| Formula | Space group | System | Functional | Result |
|---|---|---|---|---|
| antimony phosphide | - | isolated sheet, in-plane εxx = εyy = +1.5% | PBE | mean nearest-neighbour (NN) spacing 2.479 Å; thickness between the outermost atoms 2.422 Å; shortest center-to-vertex distance in the Sb coordination polyhedron 2.587 Å; longest Sb bond length in the first coordination shell 2.830 Å |
| Ag₁₀YK | P6/mmm | +1.6% strain along [11̄00], no Poisson relaxation | PBEsol | mean nearest-neighbour (NN) spacing 2.851 Å; shortest center-to-vertex distance in the K coordination polyhedron 3.207 Å; longest K bond length in the first coordination shell 3.632 Å |